formula  functional  remark  thermodynamic threshold (T = 0 K) [eV]
ion-pair process e⁻ + CoF2(NH2) → [CoF2]⁻ + [NH2]⁺ + e⁻ (gas phase)  PBE0-D3(BJ)//ωB97X-D3(BJ)  not checked against measurements  10.92
gas-phase negative ion formation via e⁻ + WSF4 → WSF3⁻ + F  ωB97M-V//ωB97X-D3(BJ)  not checked against measurements  2.93
gas-phase dissociative ionization e⁻ + InH3(PMe3) → InH3 + PMe3⁺ + 2 e⁻  CCSD(T)//ωB97X-D3(BJ)  not checked against measurements  8.72
the gas-phase ion-pair formation e⁻ + Mo(CO)4(OH2) → Mo(CO)3(OH2)⁻ + CO⁺ + e⁻  PBE0-D3(BJ)//ωB97X-D3(BJ)  not checked against measurements  14.65